DFT results

DFT (PBE) run on PbVNAs (P3m1) finished: DOS within ~0.2 eV of EF = 0.508 states/eV per atom, Fermi velocity averaged over the Fermi surface = 5.632 10⁵ m/s, spin polarization near EF = 14.10 %, maximum local spin moment = 1.135 μ_B
DFT (PBEsol) run on RuCo (R3̄m), +1.8% shear strain between [11-20] and [1-100] (remark: not the ground state) finished: DOS within ~0.2 eV of EF = 1.379 states/eV per atom, Fermi velocity averaged over the Fermi surface = 4.050 10⁵ m/s, spin polarization near EF = -7.88 %, maximum local spin moment = 0.916 μ_B, energy difference ΔE with respect to the unstrained lattice = 2.182 meV/atom, shear stress = 3.195 GPa
DFT (PBEsol) run on Ca₂AgSn (Amm2) (remark: doubtful: the k-mesh, or the interpolation on it, may be too coarse) finished: DOS within ~0.2 eV of EF = 0.548 states/eV per atom, Fermi velocity averaged over the Fermi surface = 4.218 10⁵ m/s
DFT (PBEsol) run on manganese arsenide (Pnma), -1% biaxial strain in the (001) plane finished: DOS within ~0.2 eV of EF = 0.532 states/eV per atom, spin polarization near EF = -43.20 %, maximum local spin moment = 1.630 μ_B, energy difference ΔE with respect to the unstrained lattice = 2.124 meV/atom, ⟨σ∥⟩ (tension positive) = -2.674 GPa [experiment: unstrained MnAs (NiAs type, P63/mmc): ordered moment 3.5 μB (powder, for Mn, 130 K, magnetic form factor extrapolated to zero scattering vector, neutron diffraction)]
DFT-LDA run on B2 LaMg finished: DOS within ~0.2 eV of EF = 0.973 states/eV per atom, Fermi velocity averaged over the Fermi surface = 3.955 10⁵ m/s
vdW-DF-cx run on Zr₂CSi (Pmmn) finished: DOS within ~0.2 eV of EF = 0.265 states/eV per atom
revTPSS run on BaCaSi₄ (P2/m), +2% uniaxial strain along [010] finished: DOS within ~0.2 eV of EF = 0.209 states/eV per atom
DFT (PBE) run on La₂MnAlO₆ (P4/mmm) (remark: doubtful) finished: DOS within ~0.2 eV of EF = 0.152 states/eV per atom, spin polarization near EF = -20.51 %
DFT (PBEsol) run on ZnSnPSb (Pmm2) (remark: doubtful) finished: DOS within ~0.2 eV of EF = 0.082 states/eV per atom
DFT-LDA run on Nb₄SiCN₂ (C2/m) finished: DOS within ~0.2 eV of EF = 0.371 states/eV per atom
r2SCAN meta-GGA run on Hf3ZrTiN5 (Imm2) finished: DOS within ~0.2 eV of EF = 0.337 states/eV per atom
DFT (PBE) run on InAlPBi (P3m1) finished: DOS within ~0.2 eV of EF = 0.246 states/eV per atom, Fermi velocity averaged over the Fermi surface = 3.423 10⁵ m/s
PBE+rVV10L run on Hf₂CrN₃ (P3̄m1), +1.5% biaxial strain in the (0001) plane finished: DOS within ~0.2 eV of EF = 0.336 states/eV per atom, spin polarization near EF = -13.79 %, maximum local spin moment = 1.878 μ_B, energy difference ΔE with respect to the unstrained lattice = 6.588 meV/atom, ⟨σ∥⟩ (tension positive) = 6.779 GPa
DFT (PBEsol) run on Sn₃As₂ (Pn3̄m), at 1 GPa (remark: doubtful: the k-mesh, or the interpolation on it, may be too coarse) finished: DOS within ~0.2 eV of EF = 0.285 states/eV per atom
RPBE run on Sb₂TiScO₆ (Pmm2) finished: DOS within ~0.2 eV of EF = 0.248 states/eV per atom, spin polarization near EF = 63.93 %, maximum local spin moment = 0.366 μ_B
WC run on Sr₂TiNbO₆ (P4/mmm), +1.6% biaxial strain in the (110) plane finished: DOS within ~0.2 eV of EF = 0.215 states/eV per atom, energy difference ΔE with respect to the unstrained lattice = 7.527 meV/atom, ⟨σ∥⟩ (tension positive) = 5.887 GPa
DFT (PBE) run on CuZr (Cmcm) finished: DOS within ~0.2 eV of EF = 0.951 states/eV per atom, Fermi velocity averaged over the Fermi surface = 2.357 10⁵ m/s
DFT (PBEsol) run on Ta₆CN₂ (P312) finished: DOS within ~0.2 eV of EF = 0.298 states/eV per atom
DFT (PBE) run on NbBPb₂ (R3m) finished: DOS within ~0.2 eV of EF = 0.514 states/eV per atom, Fermi velocity averaged over the Fermi surface = 4.759 10⁵ m/s
DFT-LDA run on Ta₂Nb₂C₃ (I4/mmm), on the lattice of Cr2Nb2C3 finished: DOS within ~0.2 eV of EF = 0.370 states/eV per atom
PBE+rVV10L run on ReSSe (P6̄m2) finished: DOS within ~0.2 eV of EF = 0.823 states/eV per atom
DFT (PBE) run on Ge3Si2C (Imm2), +3% uniaxial strain along [001] finished: DOS within ~0.2 eV of EF = 0.065 states/eV per atom
DFT (PBEsol) run on Ga₃AlN₂As₂ (P4̄m2) (remark: doubtful) finished: DOS within ~0.2 eV of EF = 0.012 states/eV per atom
revPBE run on LaHg2 (P6/mmm), -2% biaxial strain in the (0001) plane finished: DOS within ~0.2 eV of EF = 0.840 states/eV per atom, Fermi velocity averaged over the Fermi surface = 4.499 10⁵ m/s
DFT (PBEsol) run on Cu₂MnGaTe₄ (I4̄), -0.8% biaxial strain in the (001) plane finished: DOS within ~0.2 eV of EF = 0.293 states/eV per atom, spin polarization near EF = 98.92 %, maximum local spin moment = 3.763 μ_B, energy difference ΔE with respect to the unstrained lattice = 0.429 meV/atom, ⟨σ∥⟩ (tension positive) = -0.372 GPa
DFT (PBEsol) run on PbZnSSe (Pmm2), on the lattice of PbCdSSe (remark: doubtful) finished: DOS within ~0.2 eV of EF = 0.051 states/eV per atom
PBE+D3(BJ) run on copper(II) sulfide (P4₂/mmc), at 20 GPa (remark: doubtful) finished: DOS within ~0.2 eV of EF = 0.360 states/eV per atom
DFT (PBEsol) run on VTaNb₂N₄ (P4/mmm) finished: DOS within ~0.2 eV of EF = 0.557 states/eV per atom, spin polarization near EF = 10.22 %, maximum local spin moment = 0.798 μ_B
r2SCAN meta-GGA run on Ta₃As₅ (P4/mmm) finished: DOS within ~0.2 eV of EF = 0.684 states/eV per atom
r2SCAN meta-GGA run on Al2Cu (I4/mmm) finished: DOS within ~0.2 eV of EF = 0.350 states/eV per atom
DFT (PBE) run on TiMoRu2 (P4/mmm) finished: DOS within ~0.2 eV of EF = 0.784 states/eV per atom, Fermi velocity averaged over the Fermi surface = 4.205 10⁵ m/s
DFT (PBE) run on VNbO₄ (Cmmm) finished: DOS within ~0.2 eV of EF = 0.547 states/eV per atom, spin polarization near EF = 84.32 %, maximum local spin moment = 1.595 μ_B